Al$_2$VTi(100) surface in I4/mmm, d$_{slab}$ = 7.7 Å
functional: r2SCAN
electron work function: 4.23 eV